Computed values

formula; system; method; remark; result
clean (110) surface of tungsten; "reaction SiH2I2 → SiH2I* + I* at a full inhibitor layer of butanethiol (bound by BuSH → C4H9S* + ½ H2; 6.1 per nm²), slab cell with a surface area of 1.48 nm²"; r²SCAN+rVV10; "not checked against measurements; other bonds change too; the inhibitors move aside, over an unknown barrier"; reaction energy with the products still adsorbed, referenced to the separated reactants -0.45 eV
amorphous HfO2 slab terminated by 6.7 F per nm²; reaction F* + Hf(NMe2)4 → NMe2* + HfF(NMe2)3 (Hf(NMe2)4 = tetrakis(dimethylamido)hafnium), slab cell with a surface area of 1.19 nm²; HSE06-D3(BJ)//r²SCAN+rVV10; "not checked against measurements; one patch of a glass that a learned potential made; the slab has a lower form"; "reaction energy with the products still adsorbed, referenced to the separated reactants -2.42 eV; ΔE, separated reactants → separated products -0.24 eV; E_des of the gaseous product 2.18 eV"
methylated amorphous SiO2 with 2.8 × 10¹⁴ Si-CH3/cm² and 1.4 × 10¹⁴ OH/cm² (SiOCH model); "reaction O-[C3H9Si]* + Ir(MeCp)(chd) → O-Ir(chd)* + [C3H9Si]MeCp (Ir(MeCp)(chd) = (1,3-cyclohexadiene)(methylcyclopentadienyl)iridium) at a full inhibitor layer of (dimethylamino)trimethylsilane (bound by SiMe3(NMe2) + H* → SiC3H9* + C2H7N; 0.7 per nm²), slab cell with a surface area of 1.45 nm²"; r²SCAN+rVV10; "not checked against measurements; one patch of a glass that a learned potential made; the slab may have a lower form"; "reaction energy with the products still adsorbed, referenced to the separated reactants 2.45 eV; ΔE, separated reactants → separated products 2.65 eV"
β-Si3N4(0001) with 6.0 OH and 6.0 NH per nm², carrying the product of Mo(cht)(CO)3 → Mo(cht)(CO)2* + CO; reaction Mo(cht)(CO)2* + H2 → MoH(CO)2(cht·H)*, slab cell with a surface area of 1.50 nm²; ωB97M-V//r²SCAN+rVV10; "not checked against measurements; the precursor's own reaction is doubtful; the slab has a lower form"; reaction energy with the products still adsorbed, referenced to the separated reactants 0.92 eV
OH-terminated wz-CoO(0001), 5.7 bridge-bonded OH per nm², a model for cobalt's native oxide; reaction Ru(PhEt)(Et-chd) → Ru(PhEt)* + Et-chd (Ru(PhEt)(Et-chd) = (1-ethyl-1,4-cyclohexadiene)(ethylbenzene)ruthenium), slab cell with a surface area of 1.40 nm²; HSE06-D3(BJ)//r²SCAN+rVV10; not checked against measurements; "reaction energy with the products still adsorbed, referenced to the separated reactants -0.01 eV; ΔE, separated reactants → separated products 0.78 eV; reaction energy from the separated reactants to the separated products, with the surface annealed 0.46 eV; E_des of the gaseous product 0.79 eV"
clean (0001) surface of ruthenium; reaction AlHMe2 → AlHMe* + Me* (AlHMe2 = hydridodimethylaluminium), slab cell with a surface area of 1.01 nm²; r²SCAN+rVV10; "not checked against measurements; other bonds change too"; energy change from isolated reactants to adsorbed products, surface annealed -3.74 eV
Si(100)-(2×1), with one OH and one H on each dimer, and every OH on the same side of the row; reaction O-H* + Hf(NEtMe)4 → O-Hf(NEtMe)3* + HNEtMe (Hf(NEtMe)4 = tetrakis(ethylmethylamido)hafnium), 1.18 nm² cell; HSE06-D3(BJ)//r²SCAN+rVV10; not checked against measurements; "reaction energy with the products still adsorbed, referenced to the separated reactants -2.59 eV; ΔE, separated reactants → separated products -1.81 eV; E_des of the gaseous product 0.79 eV"
clean (100) surface of copper; "reaction [C6H6N]* + Hf(NMe2)4 → NMe2* + [C6H6N]Hf(NMe2)3 (Hf(NMe2)4 = tetrakis(dimethylamido)hafnium) at a full inhibitor layer of aniline (bound by aniline → C6H6N* + ½ H2; 3.9 per nm²), slab cell with a surface area of 1.01 nm²"; r²SCAN+rVV10; "not checked against measurements; a surface atom is drawn up, over an unknown barrier"; reaction energy with the products still adsorbed, referenced to the separated reactants 1.04 eV